Computed values

bare W(110) surface versus an amorphous Si3N4 surface with 4.3 NH2 per nm² and 4.3 NH per nm², initial uptake of dicarbonyl(methylcyclopentadienyl)(nitrosyl)molybdenum after the inhibitor acetic acid (100 Pa; a layer with a one-molecule gap in each cell wherever it stays), precursor pressure of 10 Pa by transition-state theory on r²SCAN+rVV10 (no better than guessing on published processes) (remark: this method missed its lab check on sticking probabilities; first steps on ideal surfaces, not a film's selectivity; one patch of a glass that a learned potential made; the limits are for a further step that takes 1 s or no time; the slab has a lower form; this approach missed its lab check on selectivity; uptake on W(110) is rough) => log10 uptake-rate ratio, W(110) over Si3N4, at 150 °C (lower bound) -15.1, log10 uptake-rate ratio, W(110) over Si3N4, at 250 °C (lower bound) -13.0, log10 uptake-rate ratio, W(110) over Si3N4, at 350 °C (lower bound) -11.6, upper limit of the common logarithm of the uptake rate on W(110) divided by that on Si3N4, 150 °C -7.0, upper limit of the common logarithm of the uptake rate on W(110) divided by that on Si3N4, 250 °C -6.5, upper limit of the common logarithm of the uptake rate on W(110) divided by that on Si3N4, 350 °C -6.1